{"formula": "Ti2WNbRu4", "sg": "Pmmm", "xc": "PET-MAD-S 1.6 (machine-learned potential)", "formation energy from the elements [eV/atom]": -0.43}
{"formula": "CsBaMnO₃", "sg": "#64", "xc": "PBE+U", "formation energy from the elements [eV/atom]": -2.20}
{"formula": "AuAg₂In", "sg": "#156", "xc": "r2SCAN+D3(BJ)", "remark": "doubtful: it includes the strain energy of another functional's geometry", "formation energy from the elements [eV/atom]": 0.01}
{"formula": "AlB₆P₇", "sg": "#42", "xc": "PBE+D3(BJ)", "formation energy from the elements [eV/atom]": 0.09}
{"formula": "cubic perovskite rubidium germanium iodide", "xc": "r2SCAN+D3(BJ)", "formation energy from the elements [eV/atom]": -1.07}
{"formula": "WReS₃Te", "sg": "#156", "xc": "LDA", "remark": "doubtful: it includes the strain energy of another functional's geometry", "formation energy from the elements [eV/atom]": -0.44}
{"formula": "Pb₃Si", "sg": "#156", "xc": "PBE+D3", "formation energy from the elements [eV/atom]": 0.42}
{"formula": "Li₂CuBr₃", "sg": "#164", "xc": "PBEsol", "formation energy from the elements [eV/atom]": -1.17}
{"formula": "ZrTiV₂Si₄", "sg": "#47", "xc": "PBE", "remark": "doubtful: it includes the strain energy of another functional's geometry", "formation energy from the elements [eV/atom]": -0.38}
{"formula": "RhNi₄", "sg": "#166", "xc": "PET-OMat-S (machine-learned potential)", "formation energy from the elements [eV/atom]": 0.05}
{"formula": "Zr₂IrAuSn₂", "sg": "#160", "xc": "MACE-MPA-0 (machine-learned potential)", "formation energy from the elements [eV/atom]": -0.66}
{"formula": "Sc₂Ru₂AsP", "sg": "#174", "xc": "r2SCAN+rVV10", "remark": "doubtful: it includes the strain energy of another functional's geometry", "formation energy from the elements [eV/atom]": -1.15}